Simulation summary

Q: What does SevenNet-l3i5 (machine-learned potential) give for B2 TiRu (ε<sub>biax</sub> = -1.6% in the (110) plane)?
A: The softest optical mode frequency at q = 0 (negative if unstable) is 140.4 1/cm.